{"compound": "aqueous-phase oxidation of the silicon–germanium bond in SiH(GeH₃)₂-GeH₃ (a model cluster for SiGe) using H₂O₂ as the oxidant along with NH₃", "system": "nonconcerted oxidation, 3 additional explicit H₂O, 1 M preformed etchant complex", "method": "B3LYP-D4/C-PCM", "remark": "this method missed its lab check; ωB97M-V's barriers for Ge and SiGe are far above those from measured etch rates", "Gibbs energy rise at 25 °C (between the two points that set ωB97M-V's barrier) [kJ/mol]": 82.1}
{"compound": "clean Ru(0001)", "system": "band of the C-C stretch of CH bonded to two C and Ru (mixed with the skeletal bend at Ru bonded to two C and 9 Ru; the 4th highest in wavenumber of 5 such; one mode per cell) at the reacting site after the step RuCp2 → Ru(C5H5)* + C5H5*, A_cell = 1.0 nm²", "method": "PBEsol", "remark": "such values missed their lab check in r2SCAN+rVV10; the product may have lower forms", "harmonic wavenumber [cm-1]": 979}
{"compound": "(010)-oriented β-Ga₂O₃ with a hydroxylated surface, 5.8 terminal and 5.8 bridge-bonded OH per nm²", "system": "reaction O-H* + AlCl3 → O-AlCl2* + HCl (first ligand exchange), lateral cell area of 1.37 nm²", "method": "RPBE//r²SCAN+rVV10", "remark": "r2SCAN+rVV10 missed its lab check on barriers; a lower path may exist; the saddle may be that of another motion", "activation barrier (from an intermediate) [eV]": 0.64, "transition-state energy (relative to the separated reactants) [eV]": -0.60, "reverse barrier (from an intermediate) [eV]": 1.00}
{"compound": "wurtzite ZnS with Cd on 4.17% of the cation sites", "system": "stress-free, one quasi-random Zn46Cd2S48 cell, uniform polarization reversal through the layered hexagonal structure", "method": "r²SCAN+rVV10", "volume per cation site (at the transition state) [Å³]": 39.37, "c/a ratio (at the transition state)": 1.469, "theoretical band gap (at the transition state) [eV]": 1.85}
{"compound": "pristine TiN(100)", "system": "C atom (in C3H7O; bonded to 3 H and C; one of 2 alike) of the adsorbed product of the step Ti(OiPr)4 → Ti(OiPr)3* + OiPr*, surface coverage 0.86 nm⁻²", "method": "RPBE ΔSCF on r²SCAN+rVV10 geometries", "remark": "its lab check passed, but had no case like this; not fully relaxed in its magnetic state; the product may have lower forms; a charge-transfer final state, so the main line may lie higher", "core-level C 1s binding energy (from the Fermi level, calibrated to one measured line) [eV]": 286.12}
{"compound": "amorphous phase of In-Ga-Zn-O with 1:2:1 cation stoichiometry", "system": "Ga atom (with a share of the trapped electrons; neighbours O at 1.85, 1.88 and 1.89 Å; nearest metal Ga at 2.47 Å; 1.59 Å from the defect) at an O vacancy (charge 0; the missing O was bonded to 1 In and 2 Ga; nearest metals Ga at 1.6 Å, Ga at 1.6 Å, In at 2.9 Å, Ga at 3.1 Å and Zn at 3.1 Å)", "method": "r²SCAN", "remark": "a learned potential made the glass", "gain of s electrons in the atom's sphere (relative to the same atom without the defect)": 0.07}
{"compound": "Ge_i in amorphous MoN", "system": "optimized from starting points in the largest free-volume pockets, avg. over sites", "method": "PBEsol on r²SCAN geometries", "remark": "the same calculation in r2SCAN missed its lab check; a learned potential made the glass; an estimate, as the glass settled further at some sites; single hops understate the barrier to diffusion", "solution energy at the easiest hop's saddle (against bulk Ge) [eV]": 2.20}
{"compound": "the reaction Al(CH3CH(CH2)CH3)Cl* → Al(CH3CH(CH2)CH3)* + Cl* on Al/Cu-terminated η2-CuAl(001) (axes b < c < a)", "method": "harmonic transition-state theory on r²SCAN+rVV10//rev-vdW-DF2", "remark": "the same calculation in rev-vdW-DF2 missed its lab check on barriers", "log10 of the forward rate constant in s⁻¹ (200 °C)": 5.6, "log10 of the forward rate constant in s⁻¹ (300 °C)": 6.9, "log10 of the forward rate constant in s⁻¹ (400 °C)": 7.7, "log10 of the backward rate constant in s⁻¹ (300 °C, per site at unit coverages)": 8.5}
{"compound": "bare m-ZrO₂(1̄11) surface", "system": "N atom (bonded to H, N and C) of intact adsorbed benzotriazole, surface coverage 0.75 nm⁻²", "method": "PBEsol ΔSCF on r²SCAN+rVV10 geometries", "remark": "not checked against measurements", "core-level N 1s binding-energy shift (relative to N bonded to H, C and N in gaseous benzotriazole) [eV]": 0.50}
{"compound": "4H-SiC(0001), with one OH on each top Si atom", "system": "ordered monolayer of the silanetriol C4H12O3Si (O-H* + R-Si(OH)3 → O-Si(OH)2R* + H2O, R = butyl)", "method": "rev-vdW-DF2", "remark": "not checked against measurements; on the hexagonally stacked one of this polytype's two terraces; the silanes aren't cross-linked; a small difference, which magnifies errors", "reaction energy per added molecule (on going from 3.49 to 4.07 per nm², negative if favourable) [eV]": -0.3, "reaction energy per added molecule (on going from 4.07 to 4.88 per nm², negative if favourable) [eV]": 2.5}
{"compound": "clean Al(111)", "system": "reaction W(CO)5* → W(CO)4* + CO* (further dissociation; following W(CO)6 → W(CO)5* + CO*; the grafted W is bonded to three Al of the surface), lateral cell area of 1.10 nm²", "method": "r²SCAN+rVV10", "remark": "not checked against measurements", "activation barrier [eV]": 0.57, "reverse barrier [eV]": 0.05}
{"compound": "HfO₂/Si(001)", "system": "Si atom (bonded to 3 Si at 2.35 to 2.43 Å and 1 Hf at 3.15 Å; 0.0 Å from the defect's centre; 0.3 Å into the Si from the interface) at a Si dangling bond (backed by three Si) (charge -1; 0.3 Å into the Si from the interface) in a stack", "method": "r²SCAN ΔSCF on HSE06 geometries", "remark": "atoms' shifts narrowly missed their lab check; one small model of the interface; the frozen core made Si's shifts 12% too large in test molecules", "core-level Si 2p binding-energy shift (relative to the mean line inside the Si without the defect) [eV]": -0.88}